Calculated properties

α-cristobalite SiO2(101) with 4.9 single silanols per nm², band of the Si-O stretch of O bonded to Hf and Si (mixed with the Hf-O stretch of O bonded to Hf and Si; one mode per cell) at the reacting site before the step Hf-O-H* + TiCl4 → Hf-O-TiCl3* + HCl (earlier: HfCl4 binds at O-H and loses Cl as HCl, then H2O replaces the grafted group's Cl with OH, releasing HCl (three times)), 1.6 nm² cell by r2SCAN+rVV10 (remark: not checked against measurements) → absolute IR intensity A per cell (E-field perpendicular to the surface) 470 km/mol